ZrMo2CN2 in Imm2, No. 44 / DFT-r2SCAN / density 8.064 g/cm³ / mean distance to the nearest neighbour 2.142 Å / lattice constant a 3.113 Å / lattice constant b 4.336 Å / lattice constant c 9.860 Å / mean distance from the Mo site to its 6 nearest neighbours 2.249 Å